Simulation summary

r2SCAN+rVV10+SOC predicts that the neutral Y self-interstitial (Y_i) in Y8NSe3S3 (R-3m, #166) (30-atom host supercell, chemical potentials taken from the elemental phases) (remark: doubtful: it includes the strain energy of another functional's geometry) has a defect formation energy of 2.94 eV.
optB88-vdW gives a neutral Ge vacancy (VGe) (site 4 of 4) in ordered Sn0.2Ge0.8 (C2/m, #12) (30-atom simulation cell, Sn-rich chemical potentials) (remark: doubtful: it includes the strain energy of another functional's geometry) a defect formation energy of 1.66 eV.
DFT-LDA gives a neutral Ag vacancy (VAg) (next to 9 Ag and 3 Al) in Ag3Al (C2/c, #15) (32-atom simulation cell, Ag-rich chemical potentials) (remark: doubtful: it includes the strain energy of another functional's geometry) a defect formation energy of 1.05 eV.
GGA-PBEsol gives a neutral C vacancy (VC) in Ti3Hf2C2N3 (R-3m, #166) (40-atom host supercell, chemical potentials taken from the elemental phases) a defect formation energy of 1.26 eV.
SCAN+rVV10 gives a neutral Ge vacancy (VGe) (site 5 of 6) in Sn2Si2Ge3 (P1, #1) (42-atom host supercell, chemical potentials taken from the elemental phases) (remark: doubtful: it includes the strain energy of another functional's geometry) a defect formation energy of 2.83 eV.
GGA-PBEsol predicts that neutral interstitial H (H_i) in Mo12Ir2PtAl (Pmm2, #25) (32-atom host supercell, chemical potentials taken from the elemental phases) has a defect formation energy of 0.23 eV.
HSE predicts that the neutral Pt self-interstitial (Pt_i) in La6IrCoPt2 (R3, #146) (30-atom host supercell, chemical potentials taken from the elemental phases) (remark: doubtful: it includes the strain energy of another functional's geometry) has a defect formation energy of -1.96 eV.
GGA-PBEsol predicts that a neutral K vacancy (VK) in potassium germyl (Pmn21, #31) (40-atom host supercell, chemical potentials taken from the elemental phases) has a defect formation energy of 2.87 eV.
TM gives a neutral Te vacancy (VTe) (site 2 of 6) in TiMoSeTe3 (P3m1, #156) (36-atom host supercell, chemical potentials taken from the elemental phases) (remark: doubtful: it includes the strain energy of another functional's geometry) a defect formation energy of 0.40 eV.
PET-OMat-S (machine-learned potential) gives a neutral Ti-on-Ta antisite (site 1 of 2) in Ta2TiSi3C6 (P3m1) (36-atom cell, from the pure elements) a defect formation energy of -0.65 eV.
r2SCAN+D3(BJ) gives the neutral Au self-interstitial (Au_i) in ordered AuIn0.5Al1.5 (P-4m2, #115) (24-atom host supercell, chemical potentials taken from the elemental phases) (remark: doubtful: it includes the strain energy of another functional's geometry) a defect formation energy of 0.80 eV.
GGA-PBEsol gives a neutral Mn vacancy (14-fold site) in Mn3Ga4 (R-3m) (28-atom cell, Ga-rich) a defect formation energy of 0.84 eV.
r2SCAN+rVV10 gives a neutral Br vacancy (Vac_Br) (next to 1 Mn and 2 V) in V2MnBr6 (C2/m, #12) (27-atom host supercell, chemical potentials taken from the elemental phases) (remark: not the ground state) a defect formation energy of 4.24 eV.
r²SCAN predicts that a neutral Mg-on-In antisite in MgIr2In (Fm-3m) (32-atom cell, from the pure elements) (remark: doubtful) has a defect formation energy of -0.02 eV.
DFT-LDA predicts that a neutral N vacancy (VN) in CaSnN2 (I-42d, #122) (32-atom host supercell, chemical potentials taken from the elemental phases) (remark: doubtful: it includes the strain energy of another functional's geometry) has a defect formation energy of 2.29 eV.
HSE gives a neutral N vacancy (VN) in CaAsN (P21/m, #11) (48-atom host supercell, chemical potentials taken from the elemental phases) (remark: doubtful: the cell isn't fully relaxed) a defect formation energy of 0.45 eV.
PET-OMAD-S (machine-learned potential) predicts that a neutral Au vacancy in Mg4Sc5Au (P4/mmm) (40-atom cell, from the pure elements) has a defect formation energy of 2.52 eV.
r²SCAN gives neutral Nb on the Ta site (NbTa) (site 2 of 3) in Ta5NbMo6 (Immm, #71) (24-atom host supercell, chemical potentials taken from the elemental phases) a defect formation energy of 0.12 eV.
HSE06+D3(BJ) gives a neutral Br vacancy (3-fold site) in Sc2Br2Cl (C2/m) (30-atom cell, from the pure elements) (remark: doubtful: it includes the strain energy of another functional's geometry) a defect formation energy of 4.29 eV.
SOGGA11 predicts that a neutral Pt vacancy (VPt) in ScRhPt2 (P4/mmm, #123) (32-atom host supercell, chemical potentials taken from the elemental phases) has a defect formation energy of 2.30 eV.
HSE gives a neutral Sc vacancy (VSc) in LaScAl2 (Fm-3m, #225) (32-atom host supercell, chemical potentials taken from the elemental phases) (remark: doubtful: it includes the strain energy of another functional's geometry) a defect formation energy of 2.15 eV.
HSE gives neutral Th on the In site (ThIn) in Th2Pd2In (P4/mbm, #127) (30-atom host supercell, chemical potentials taken from the elemental phases) (remark: doubtful: it includes the strain energy of another functional's geometry) a defect formation energy of 1.88 eV.
r²SCAN predicts that a neutral O vacancy (2-fold site) in KBiO3 (Pn-3) (60-atom cell, from the pure elements) has a defect formation energy of 1.94 eV.
r2SCAN+rVV10 gives neutral Se on the Al site (SeAl) in CrAlSe3 (Cmc21, #36) (30-atom host supercell, chemical potentials taken from the elemental phases) a defect formation energy of 4.00 eV.